Calculations on a zinc atom occupying an indium lattice site adjacent to a nitrogen atom occupying an oxygen lattice site in bixbyite indium oxide (charge +1, spin 1/2, on the In site with 6 O at a mean 2.19 Å, about C1 symmetry, nucleus: In with 5 O at 2.16 to 2.20 Å and 1 N at 2.27 Å, 2.27 Å from the atom with the most spin) with DD-PBE0 on HSE06 geometries (remark: the isotropic part lacks core polarization) yield an A_iso(¹¹⁵In) of -107 MHz and an axial component of the ¹¹⁵In hyperfine tensor, (A∥ − a_iso)/2 of 3.84 MHz. With r²SCAN on HSE06 geometries, we obtain for an indium atom occupying a tin lattice site adjacent to a fluorine atom occupying an oxygen lattice site in rutile tin dioxide (charge +1, spin 1/2, about Cs symmetry, nucleus: In with 5 O at 2.06 to 2.29 Å and 1 F at 2.32 Å, part of the defect, 2.29 Å from the atom with the most spin) (remark: the isotropic part lacks core polarization) an A_iso(¹¹⁵In) of -58.3 MHz and an axial component of the ¹¹⁵In hyperfine tensor, (A∥ − a_iso)/2 of -1.91 MHz. With HSE06, we obtain for a missing indium atom adjacent to a selenium atom occupying a phosphorus lattice site in indium phosphide (InP) (charge -1, spin 1/2, about Cs symmetry, nucleus: In with 4 P at 2.54 to 2.57 Å, 2.55 Å from the atom with the most spin, mean of 2 alike) (remark: the isotropic part lacks core polarization) an A_iso(¹¹⁵In) of -102 MHz and an axial component of the ¹¹⁵In hyperfine tensor, (A∥ − a_iso)/2 of -2.63 MHz. With PBEsol on HSE06 geometries, we obtain for Li on Zn's site next to interstitial F in InGaZnO4 (P2/m) (Ga and Zn ordered in rows, charge -1, spin 1/2, about C1 symmetry, nucleus: In with 6 O at 2.14 to 2.23 Å, 5.04 Å from the atom with the most spin) (remark: the isotropic part lacks core polarization) an A_iso(¹¹⁵In) of -4.59 MHz and an axial component of the ¹¹⁵In hyperfine tensor, (A∥ − a_iso)/2 of 0.19 MHz. Calculations on In on Ga's site next to a vacancy of Ga in wurtzite GaN (P63mc) (charge 0, spin 3/2, about Cs symmetry, nucleus: In with 4 N at 2.06 to 2.15 Å, part of the defect, 3.22 Å from the atom with the most spin) with r²SCAN on HSE06 geometries (remark: the isotropic part lacks core polarization) yield an A_iso(¹¹⁵In) of -31.4 MHz and an axial component of the ¹¹⁵In hyperfine tensor, (A∥ − a_iso)/2 of 0.79 MHz. With PBEsol on HSE06 geometries, we obtain for a magnesium atom occupying a gallium lattice site adjacent to an indium atom occupying a gallium lattice site in monoclinic gallium oxide (charge +1, spin 1, on the Ga site with 6 O at a mean 2.00 Å and the Ga site with 6 O at a mean 2.00 Å, about C1 symmetry, nucleus: In with 6 O at 2.07 to 2.20 Å, part of the defect, 3.66 Å from the atom with the most spin) (remark: the isotropic part lacks core polarization) an A_iso(¹¹⁵In) of -9.80 MHz and an axial component of the ¹¹⁵In hyperfine tensor, (A∥ − a_iso)/2 of 0.39 MHz.